Crystal & Symmetry & System & Theory & Work function [eV] \\
\hline
Co2N & Pnnm, #58 & (100)-oriented surface, 6.3-Å-thick slab & r²SCAN & 4.55 \\